Computed values

| compound | method | remark | result |
|---|---|---|---|
| Ti(0001)/single-layer GaS | r²SCAN+rVV10 with HSE06 band edges | the sheet didn't stay whole; this method failed a lab check: a barrier's change between two contacts, against spectra | n-type Schottky barrier 1.733 eV; p-type Schottky barrier 1.541 eV |
| AlN(0001) contacted by Au5Sn | r2SCAN meta-GGA | - | interfacial energy γ 1.45 J/m2 |